Relaxed structures from a DFT study of an ordered monolayer of the thiol C6H5F9S (R-SH → RS* + ½ H2, R = 1H,1H,2H,2H-perfluorohexyl) on bare Ir(111)

They can include metastable forms, forms that only their symmetry keeps from distorting, and reference structures, such as a clean host or a free molecule. Many lattices were held, and may come from another functional. Learned potentials proposed many of the starting structures, and made any amorphous part.

A slab (12 C, 18 F, 8 H, 40 Ir and 2 S atoms), relaxed in rev-vdW-DF2 with the first 20 atoms held:
80
Lattice="1.3555 11.7386 0 -5.4218 0 0 0 0 36" pbc="T T F"
Ir -2.711 1.565 1
Ir 0 1.565 1
Ir -4.066 3.913 1
Ir -1.355 3.913 1
Ir -2.711 6.261 1
Ir 0 6.261 1
Ir -4.066 8.608 1
Ir -1.355 8.608 1
Ir -2.711 10.956 1
Ir 0 10.956 1
Ir -4.066 0.782 3.213
Ir -1.355 0.782 3.213
Ir -2.711 3.13 3.213
Ir 0 3.13 3.213
Ir -4.066 5.478 3.213
Ir -1.355 5.478 3.213
Ir -2.711 7.826 3.213
Ir 0 7.826 3.213
Ir -4.066 10.173 3.213
Ir -1.355 10.173 3.213
Ir -2.709 0.005 5.435
Ir -4.06 2.339 5.415
Ir -1.357 2.348 5.421
Ir -2.708 4.692 5.428
Ir -0.008 4.682 5.423
Ir -4.071 7.045 5.425
Ir -1.363 7.051 5.423
Ir -0.001 9.382 5.436
Ir -4.066 11.73 5.41
Ir -2.713 9.38 5.468
Ir 0.042 1.54 7.607
Ir -4.098 3.939 7.587
Ir -0.013 6.217 7.6
Ir -2.714 6.26 7.617
Ir -2.707 10.976 7.619
Ir 0.012 10.992 7.6
Ir -2.705 1.552 7.712
Ir -1.36 3.928 7.711
Ir -4.057 8.615 7.727
Ir -1.365 8.62 7.721
S -1.87 2.652 9.605
S -0.013 8.387 9.622
H -3.985 3.866 9.927
H 0.323 10.789 10.019
C -3.231 3.409 10.603
H -2.046 10.48 10.648
C 0.049 9.922 10.651
H -2.048 5.194 10.962
H -3.707 2.576 11.142
H 0.869 9.732 11.363
C -1.276 10.153 11.371
C -2.621 4.445 11.538
F -4.451 5.975 11.459
F -1.917 0.632 11.865
H -1.627 9.234 11.869
F -4.599 0.421 12.224
H -1.932 3.969 12.256
C -3.698 5.183 12.31
C -1.089 11.223 12.432
F -2.144 6.89 12.829
F -4.581 4.302 12.907
C -2.391 11.635 13.168
F -4.46 8.055 13.296
C -3.107 6.102 13.419
F -0.193 10.787 13.386
F -2.951 10.498 13.684
F -3.056 2.085 13.808
F -0.38 1.869 14.194
C -4.106 7.048 14.154
C -3.593 0.937 14.324
F -2.503 5.301 14.351
F 0.193 6.359 14.503
C -4.905 1.346 15.06
F -2.759 0.436 15.276
F -2.296 8.199 15.253
C -3.54 7.704 15.459
F -0.026 0.283 15.687
F -4.356 8.716 15.828
F -4.604 2.287 15.983
F -3.489 6.801 16.46

A slab (12 C, 18 F, 8 H, 40 Ir and 2 S atoms), relaxed in rev-vdW-DF2 with the first 20 atoms held:
80
Lattice="1.3555 11.7386 0 -5.4218 0 0 0 0 36" pbc="T T F"
Ir -2.711 1.565 1
Ir 0 1.565 1
Ir -4.066 3.913 1
Ir -1.355 3.913 1
Ir -2.711 6.261 1
Ir 0 6.261 1
Ir -4.066 8.608 1
Ir -1.355 8.608 1
Ir -2.711 10.956 1
Ir 0 10.956 1
Ir -4.066 0.782 3.213
Ir -1.355 0.782 3.213
Ir -2.711 3.13 3.213
Ir 0 3.13 3.213
Ir -4.066 5.478 3.213
Ir -1.355 5.478 3.213
Ir -2.711 7.826 3.213
Ir 0 7.826 3.213
Ir -4.066 10.173 3.213
Ir -1.355 10.173 3.213
Ir -5.414 0.013 5.448
Ir -2.705 0 5.412
Ir -1.35 2.346 5.424
Ir -4.07 2.35 5.429
Ir -2.723 4.683 5.425
Ir -0.009 4.703 5.441
Ir -4.079 7.037 5.418
Ir -1.361 7.042 5.428
Ir -2.702 9.383 5.434
Ir 0 9.391 5.425
Ir -2.679 1.536 7.611
Ir -1.403 3.928 7.596
Ir -2.759 6.233 7.604
Ir -4.032 8.631 7.585
Ir -2.694 10.948 7.622
Ir 0.006 10.973 7.625
Ir 0.023 1.534 7.723
Ir -4.067 3.924 7.692
Ir -0.021 6.271 7.701
Ir -1.347 8.636 7.727
S -5.021 2.92 9.579
S -0.806 7.366 9.628
H -3.961 8.276 9.848
H -2.988 1.738 10.342
H -2.274 4.081 10.443
C 0.647 8.022 10.563
C -3.686 2.463 10.791
H -0.132 10.04 10.814
C -3.014 3.774 11.203
H -4.429 7.169 11.169
F -3.046 10.37 11.186
H -3.764 4.578 11.269
C 0.29 9.224 11.427
H -4.23 1.994 11.625
C -3.872 9.744 12.107
F -0.508 5.151 12.17
H -0.45 8.953 12.197
F -1.373 2.703 12.569
C -2.337 3.69 12.553
F -2.471 6.073 12.621
F -3.14 8.701 12.64
F -0.708 0.102 12.675
C -1.64 5.034 12.948
F -3.446 0.178 13.259
C -4.167 10.755 13.251
F -3.255 3.371 13.535
F 0.663 6.649 14.05
F 0.374 10.165 14.12
C -2.953 11.254 14.091
C -1.232 5.205 14.445
F -1.249 7.604 14.552
F -2.311 10.184 14.639
F 0.045 1.534 14.847
F -0.43 4.162 14.799
C -0.467 6.526 14.786
F -2.353 5.197 15.223
C -4.655 0.478 15.274
F -3.496 0.927 15.81
F -0.13 6.507 16.092
F -3.997 11.568 16.232

A slab (12 C, 18 F, 8 H, 40 Ir and 2 S atoms), relaxed in rev-vdW-DF2 with the first 20 atoms held:
80
Lattice="-8.1328 -4.6954 0 1.3555 -7.0432 0 0 0 36" pbc="T T F"
Ir -6.777 -10.174 1
Ir -5.422 -7.826 1
Ir -2.711 -7.826 1
Ir -6.777 -5.478 1
Ir -4.066 -5.478 1
Ir -1.355 -5.478 1
Ir -5.422 -3.13 1
Ir -2.711 -3.13 1
Ir 0 -3.13 1
Ir -1.355 -0.783 1
Ir -6.777 -8.608 3.213
Ir -4.066 -8.608 3.213
Ir -5.422 -6.261 3.213
Ir -2.711 -6.261 3.213
Ir 0 -6.261 3.213
Ir -6.777 -3.913 3.213
Ir -4.066 -3.913 3.213
Ir -1.355 -3.913 3.213
Ir -2.711 -1.565 3.213
Ir 0 -1.565 3.213
Ir -5.412 -9.388 5.423
Ir -4.07 -7.044 5.424
Ir -1.358 -7.031 5.426
Ir -8.127 -4.697 5.41
Ir -5.419 -4.689 5.434
Ir -2.71 -4.689 5.421
Ir -0.001 -4.695 5.408
Ir -4.06 -2.355 5.441
Ir -1.352 -2.352 5.418
Ir -6.775 -7.062 5.468
Ir -6.783 -10.217 7.581
Ir -2.673 -7.809 7.593
Ir 0.006 -7.796 7.612
Ir -6.769 -5.483 7.622
Ir -4.099 -5.479 7.62
Ir -5.418 -7.824 7.73
Ir -1.361 -5.533 7.695
Ir -5.435 -3.144 7.725
Ir -2.749 -3.114 7.675
Ir 0.053 -3.09 7.67
S -1.404 -3.927 9.339
S -4.582 -8.935 9.635
H -6.819 -9.893 9.886
C -5.981 -9.682 10.584
H -6.583 -4.68 10.593
H -3.494 -5.608 10.662
H -1.92 -6.393 10.95
C -1.862 -4.228 11.113
F 0.428 -7.299 11.226
C -5.557 -10.951 11.315
H -6.297 -8.891 11.283
C -2.573 -5.567 11.273
H -2.483 -3.366 11.399
H -0.91 -4.199 11.664
H -6.084 -3.707 12.013
C -6.74 -11.501 12.094
F -7.445 -6.717 12.339
F -2.825 -8.127 12.492
F -4.82 -7.171 12.484
C -2.944 -5.754 12.734
F 0.783 -5.796 12.813
C -3.578 -7.137 13.069
C -7.733 -5.6 13.092
F -3.854 -4.781 13.109
F -1.839 -5.594 13.538
F -1.83 -1.62 13.468
F -6.61 -5.231 13.779
C -0.686 -1.287 14.142
F -5.581 -8.981 14.316
F -0.15 -3.618 14.359
F -3.575 -9.849 14.522
C -3.729 -7.46 14.595
C -4.38 -8.841 14.924
F 0.426 -7.262 14.951
C -0.345 -2.492 15.077
F -2.502 -7.472 15.19
F -4.492 -6.487 15.171
F -7.373 -6.934 15.811
F -1.389 -2.69 15.913
F -4.559 -8.933 16.259

A slab (6 C, 9 F, 4 H, 24 Ir and 1 S atoms), relaxed in rev-vdW-DF2 with the first 12 atoms held:
44
Lattice="-1.3555 7.0432 0 -5.4218 0 0 0 0 36" pbc="T T F"
Ir -5.422 1.565 1
Ir -2.711 1.565 1
Ir -4.066 3.913 1
Ir -1.355 3.913 1
Ir -5.422 6.261 1
Ir -2.711 6.261 1
Ir -4.066 0.782 3.213
Ir -1.355 0.782 3.213
Ir -5.422 3.13 3.213
Ir -2.711 3.13 3.213
Ir -4.066 5.478 3.213
Ir -1.355 5.478 3.213
Ir -5.42 0.012 5.423
Ir -2.709 0.014 5.424
Ir -4.067 2.335 5.43
Ir -5.424 4.69 5.408
Ir -2.71 4.691 5.412
Ir -1.357 2.328 5.457
Ir -1.356 3.925 7.608
Ir -4.062 3.956 7.603
Ir -5.424 6.209 7.582
Ir -2.707 6.235 7.611
Ir -5.436 1.556 7.713
Ir -2.705 1.563 7.714
S -4.084 1.742 9.618
H -4.886 6.44 9.988
H -1.991 6.627 10.292
C -3.997 0.18 10.613
F -6.022 4.494 10.972
C -6.711 6.767 11.137
H -3.307 0.423 11.438
F -3.32 4.719 11.385
H -0.367 0.451 11.841
C -1.119 5.433 11.843
F -1.865 2.524 12.201
C -2.432 4.839 12.422
F -4.556 2.687 12.762
F -5.651 5.565 12.894
C -2.309 3.445 13.119
F -2.93 5.734 13.334
C -3.618 2.853 13.724
F -1.417 3.525 14.144
F -3.334 1.632 14.244
F -4.103 3.637 14.703

A slab (6 C, 9 F, 4 H, 24 Ir and 1 S atoms), relaxed in rev-vdW-DF2 with the first 12 atoms held:
44
Lattice="-1.3555 7.0432 0 -5.4218 0 0 0 0 36" pbc="T T F"
Ir -5.422 1.565 1
Ir -2.711 1.565 1
Ir -4.066 3.913 1
Ir -1.355 3.913 1
Ir -5.422 6.261 1
Ir -2.711 6.261 1
Ir -4.066 0.782 3.213
Ir -1.355 0.782 3.213
Ir -5.422 3.13 3.213
Ir -2.711 3.13 3.213
Ir -4.066 5.478 3.213
Ir -1.355 5.478 3.213
Ir -2.71 0.015 5.439
Ir -1.358 2.346 5.415
Ir -4.06 2.356 5.428
Ir -5.414 4.686 5.427
Ir -2.714 4.692 5.425
Ir -6.774 7.04 5.417
Ir -5.455 1.526 7.59
Ir -1.325 3.94 7.597
Ir -5.421 6.236 7.612
Ir -2.706 6.271 7.613
Ir -2.725 1.547 7.707
Ir -4.081 3.915 7.722
S -3.235 2.824 9.613
H -5.375 1.654 9.957
H -3.364 0.132 10.562
C -4.535 1.959 10.615
F -1.698 6.331 11.039
C -3.896 0.757 11.303
H -4.905 2.709 11.328
F -4.702 5.164 12.043
C -6.291 6.924 11.975
H -3.164 1.082 12.062
F -1.584 3.896 12.338
F -0.331 0.626 12.807
C -5.643 5.791 12.826
C -1.181 4.691 13.379
F -2.28 5.273 13.937
F -5 6.378 13.884
F -4.802 3.23 14.019
C -5.975 3.75 14.46
F -1.413 2.734 14.702
F -5.754 4.41 15.614

A slab (6 C, 9 F, 4 H, 24 Ir and 1 S atoms), relaxed in rev-vdW-DF2 with the first 12 atoms held:
44
Lattice="-1.3555 7.0432 0 -5.4218 0 0 0 0 36" pbc="T T F"
Ir -5.422 1.565 1
Ir -2.711 1.565 1
Ir -4.066 3.913 1
Ir -1.355 3.913 1
Ir -5.422 6.261 1
Ir -2.711 6.261 1
Ir -4.066 0.782 3.213
Ir -1.355 0.782 3.213
Ir -5.422 3.13 3.213
Ir -2.711 3.13 3.213
Ir -4.066 5.478 3.213
Ir -1.355 5.478 3.213
Ir -5.423 0.011 5.443
Ir -2.714 0 5.415
Ir -1.353 2.35 5.418
Ir -4.072 2.352 5.427
Ir -5.426 4.692 5.42
Ir -2.722 4.688 5.435
Ir -2.673 1.533 7.59
Ir -1.384 3.936 7.594
Ir -5.416 6.26 7.615
Ir -2.716 6.255 7.618
Ir -5.407 1.545 7.71
Ir -4.056 3.922 7.718
S -4.9 2.826 9.614
H -2.7 1.773 9.955
H -4.449 0.035 10.466
C -3.567 2.007 10.608
C -4.14 0.751 11.25
H -3.254 2.76 11.348
F -3.39 6.68 11.382
H -5.027 0.986 11.86
F -5.605 5.036 11.923
C -3.117 0.064 12.134
C -5.076 5.874 12.875
F -3.094 4.543 12.995
F -2.619 0.933 13.087
F -5.262 2.923 13.575
F -6.099 6.33 13.666
C -4.113 5.034 13.769
C -4.767 3.803 14.483
F -3.586 5.831 14.739
F -3.817 3.174 15.209
F -5.764 4.183 15.306

A slab (6 C, 9 F, 4 H, 28 Ir and 1 S atoms), relaxed in rev-vdW-DF2 with the first 14 atoms held:
48
Lattice="-5.4218 -4.6954 0 1.3555 -7.0432 0 0 0 36" pbc="T T F"
Ir -4.066 -10.174 1
Ir -2.711 -7.826 1
Ir 0 -7.826 1
Ir -4.066 -5.478 1
Ir -1.355 -5.478 1
Ir -2.711 -3.13 1
Ir 0 -3.13 1
Ir -4.066 -8.608 3.213
Ir -1.355 -8.608 3.213
Ir -2.711 -6.261 3.213
Ir 0 -6.261 3.213
Ir -4.066 -3.913 3.213
Ir -1.355 -3.913 3.213
Ir 0 -1.565 3.213
Ir -2.711 -9.396 5.415
Ir -4.078 -7.044 5.426
Ir -1.354 -7.043 5.41
Ir -5.417 -4.697 5.423
Ir -2.724 -4.705 5.434
Ir -0.004 -4.684 5.443
Ir -1.351 -2.353 5.428
Ir -4.062 -10.168 7.621
Ir -2.673 -7.849 7.596
Ir -0.038 -7.805 7.603
Ir -1.344 -5.471 7.618
Ir -2.734 -3.148 7.621
Ir -4.05 -5.479 7.723
Ir -0.001 -3.145 7.723
S -4.928 -6.531 9.616
H -3.2 -8.18 10.144
H -2.029 -5.933 10.196
C -3.626 -7.317 10.683
C -2.547 -6.321 11.094
F 0.343 -5.795 11.161
F -1.04 -8.146 11.362
H -4.195 -7.685 11.553
H -2.967 -5.463 11.641
C -1.525 -7.007 11.979
C -0.297 -6.117 12.332
F -2.737 -10.283 12.463
F -0.142 -0.879 12.78
F -0.761 -4.954 12.897
F -2.108 -7.404 13.167
C 0.751 -6.745 13.309
C -3.417 -10.556 13.604
F -3.777 -9.399 14.195
F -3.948 -4.19 14.434
F 0.158 -7.005 14.508

A slab (6 C, 9 F, 4 H, 28 Ir and 1 S atoms), relaxed in rev-vdW-DF2 with the first 14 atoms held:
48
Lattice="-5.4218 -4.6954 0 1.3555 -7.0432 0 0 0 36" pbc="T T F"
Ir -4.066 -10.174 1
Ir -2.711 -7.826 1
Ir 0 -7.826 1
Ir -4.066 -5.478 1
Ir -1.355 -5.478 1
Ir -2.711 -3.13 1
Ir 0 -3.13 1
Ir -4.066 -8.608 3.213
Ir -1.355 -8.608 3.213
Ir -2.711 -6.261 3.213
Ir 0 -6.261 3.213
Ir -4.066 -3.913 3.213
Ir -1.355 -3.913 3.213
Ir 0 -1.565 3.213
Ir -4.066 -11.725 5.436
Ir -2.711 -9.399 5.421
Ir -4.075 -7.046 5.431
Ir -1.353 -7.05 5.414
Ir -2.709 -4.697 5.412
Ir 0.008 -4.693 5.422
Ir -1.339 -2.357 5.438
Ir -2.67 -7.807 7.586
Ir 0.008 -7.838 7.617
Ir -4.064 -5.457 7.619
Ir -1.39 -5.503 7.606
Ir -2.705 -3.134 7.623
Ir -4.055 -10.183 7.728
Ir -0.01 -3.126 7.723
S 0.562 -4.386 9.628
H -3.095 -7.417 9.909
H -2.014 -9.67 10.482
C -3.574 -8.156 10.582
F -0.828 -7.39 10.974
C -2.527 -9.048 11.238
H -4.158 -7.599 11.328
C -1.494 -8.162 11.913
F -1.293 -2.918 11.938
H -2.973 -9.715 11.995
F -5.132 -5.543 12.095
C -1.767 -1.891 12.718
F -2.106 -7.284 12.788
C -0.538 -1.03 13.172
F 0.405 -6.846 13.604
F -2.36 -2.44 13.823
F -4.802 -7.648 14.02
C 0.313 -1.666 14.318
F -3.962 -5.659 14.452
F -0.351 -1.633 15.49

A slab (6 C, 9 F, 4 H, 28 Ir and 1 S atoms), relaxed in rev-vdW-DF2 with the first 14 atoms held:
48
Lattice="-5.4218 -4.6954 0 1.3555 -7.0432 0 0 0 36" pbc="T T F"
Ir -4.066 -10.174 1
Ir -2.711 -7.826 1
Ir 0 -7.826 1
Ir -4.066 -5.478 1
Ir -1.355 -5.478 1
Ir -2.711 -3.13 1
Ir 0 -3.13 1
Ir -4.066 -8.608 3.213
Ir -1.355 -8.608 3.213
Ir -2.711 -6.261 3.213
Ir 0 -6.261 3.213
Ir -4.066 -3.913 3.213
Ir -1.355 -3.913 3.213
Ir 0 -1.565 3.213
Ir -2.71 -9.395 5.415
Ir -4.078 -7.045 5.423
Ir -1.354 -7.043 5.409
Ir -5.418 -4.696 5.421
Ir -2.725 -4.706 5.436
Ir -0.004 -4.684 5.443
Ir -1.351 -2.353 5.428
Ir -4.062 -10.17 7.621
Ir -2.671 -7.847 7.593
Ir -0.035 -7.806 7.598
Ir -1.344 -5.47 7.618
Ir -2.732 -3.148 7.621
Ir -4.053 -5.477 7.724
Ir 0.005 -3.149 7.727
S -4.906 -6.554 9.62
H -2.886 -7.904 9.973
H -2.447 -5.394 10.543
C -3.528 -7.277 10.624
F -0.613 -7.178 10.889
C -2.728 -6.16 11.288
H -4.02 -7.932 11.357
F -3.825 -10.505 11.893
C -1.45 -6.71 11.887
F -0.626 -4.478 12.015
H -3.312 -5.667 12.083
F -1.711 -7.78 12.721
C -0.643 -5.665 12.709
C 0.843 -6.061 13.007
F 0.93 -7.395 13.293
F -1.298 -5.447 13.892
F -4.142 -8.653 14.069
F -2.598 -10.219 14.203
C -3.93 -9.985 14.201
F 0.983 -5.701 15.379
